Simulation summary

We ran r²SCAN on Hf2NiAs2 (P63/mmc) and found that its Hf 5d partial density of states at the Fermi level per eV per Hf atom is 0.23, its Ni 3d partial density of states at the Fermi level per eV per Ni atom is 0.057, its As 4s partial density of states at the Fermi level per eV per As atom is 0.006 and its As 4p partial density of states at the Fermi level per eV per As atom is 0.026.